Simulation summary

We ran r2SCAN meta-GGA on Ga on Zr's site next to Ge on Zr's site in monoclinic ZrO2 (space group P21/c) (charge -1) (remark: such values missed their lab check, which had only other elements) and found that its Zr 3d E_B(defective) − E_B(pristine) in the initial-state picture for an atom 3.0 Å from the defect centre is -0.33 eV, its Zr 3d E_B(defective) − E_B(pristine) in the initial-state picture for an atom 3.9 Å from the defect centre is -0.36 eV, its Zr 3d E_B(defective) − E_B(pristine) in the initial-state picture for an atom 4.2 Å from the defect centre is -0.17 eV and its Zr 3d E_B(defective) − E_B(pristine) in the initial-state picture for an atom 5.5 Å from the defect centre is -0.31 eV.